Computed values

Within optB88-vdW//rev-vdW-DF2, MoO₂Cl₂ on the (321) surface of molybdenum precovered with 10.8 oxygen atoms per nm² (1.11 nm² cell) (remark: the same calculation in rev-vdW-DF2 missed its lab check on clean surfaces; the layer rearranges into a higher form than its reference, and a lower one may exist; an adsorbed state may be short-lived; it may split as it lands) is found to have a weakening of adsorption relative to the clean surface (positive if weaker) of 3.48 eV.